First-principles data

DFT (r2SCAN) predicts that the (11-1) surface of Ca2Pt2Ga [C2/c] (ending in CaGa over Pt) has a tensile surface stress averaged over directions of 0.9 N/m. hybrid DFT (HSE06) predicts that the (111) surface of Rb2KFeF6 [Fm-3m] (ending in half a plane of K over Rb, from the bulk band edges) has an ionization potential of 6.18 eV. DFT (r2SCAN) predicts that the (110) surface of Ca2Pd2Ga [C2/c] (ending in Ca over Pd) has a surface energy of 0.94 J/m2. r2SCAN+rVV10 with HSE06 band edges predicts that a Mg monovacancy (VMg) in ordered Mg0.25Cd0.75Te [P-43m] (remark: further charges may be stable) has a zero phonon line (electron capture at charge -1) of 1.12 eV, a relaxation energy (electron capture at charge -1) of 0.40 eV, a mean phonon energy (electron capture at charge -1) of 11 meV, a lower bound on the Huang Rhys factor (electron capture at charge -1) of 36.0, a classical barrier to nonradiative capture (electron capture at charge -1) of 0.32 eV and an emission peak if radiative (electron capture at charge -1) of 0.72 eV. DFT (r2SCAN) gives BaZr2F11(0 1 0) surface [Ibam] (F-terminated, with 2 F beneath) a tensile surface stress averaged over directions of -0.5 N/m. r2SCAN with HSE06 band edges gives an O monovacancy (VO) in La2ScAlO6 [P21/c] (site 4e at 0.19 0.01 0.26) a zero phonon line (hole capture at charge +1) of 3.25 eV, a relaxation energy (hole capture at charge +1) of 0.90 eV, a mean phonon energy (hole capture at charge +1) of 58 meV, a lower bound on the Huang Rhys factor (hole capture at charge +1) of 15.6, a classical barrier to nonradiative capture (hole capture at charge +1) of 1.53 eV and an emission peak if radiative (hole capture at charge +1) of 2.35 eV. hybrid DFT (HSE06) gives a random alloy of CdSe0.886S0.114 [F-43m] a calculated band gap with spin-orbit coupling of 1.46 eV and a calculated gap bowing of 0.19 eV. r2SCAN+rVV10 with HSE06 band edges gives an Au monovacancy (VAu) in aurous chloride [I41/amd] (remark: further charges may be stable) a unpaired electrons (charge 0) of 1 and a unpaired electrons (charge -1) of 0.00. DFT (r2SCAN) predicts that a dilute S solute in L12 ScAl3 [Pm-3m] (remark: it replaces Al; with a chemical potential of -0.33 eV for the replaced atom) has a heat of solution from its element of 0.32 eV. hybrid DFT (HSE06) predicts that PbIn2S4(1 0 0) surface [Pnma] (S-terminated, with In beneath, from the bulk band edges) has an electron affinity of 4.81 eV. DFT (r2SCAN) predicts that BaVO3Cl(1 0 1) surface [Pnma] (Cl-terminated, with Ba beneath) has a filled surface states above valence top of 0.66 eV and a tensile surface stress averaged over directions of 0.5 N/m. r2SCAN with HSE06 band edges gives interstitial F (F(i)) in α-potassium acid fluoride [I4/mcm] a unpaired electrons (charge +1) of 0.00, a unpaired electrons (charge 0) of 1 and a unpaired electrons (charge -1) of 0.00. DFT (r2SCAN) predicts that clinopyroxene CaZnGe2O6 [C2/c] has a nearest neighbours (Ge–O) of 1.72 Å, a nearest neighbours (Zn–O) of 2.07 Å and a nearest neighbours (Ca–O) of 2.36 Å. hybrid DFT (HSE06) gives a N-on-Te substitution (NTe) in lanthanum oxytelluride [I4/mmm] a transition level above valence band (+1/-1) of 1.84 eV and a transition level below conduction band (+1/-1) of 0.94 eV. r2SCAN on a learned potential's paths gives Cu vacancy hopping in Cu3TaTeSe3 [R3m] (ion charge: 1, path: the easiest) a migration barrier of 1.07 eV. DFT (r2SCAN) predicts that a neutral Ca monovacancy (VCa) in CaTi5O11 [Pnma] (Ca-rich) has a formation energy of 9.53 eV.